Simulation summary

* anatase TiO2 supercell of 16 formula units with 2 Y and 1 Mo substituting for Ti, relaxed to zero stress, lowest-energy configuration sampled, SG P1: r2SCAN+rVV10 (remark: not checked against measurements) shortest unit-cell edge 3.781 Å, second-longest lattice constant 3.837 Å, longest unit-cell edge 10.020 Å, formula-unit volume 36.35 Å³, maximum deviation of the atoms from their ideal crystallographic positions 0.70 Å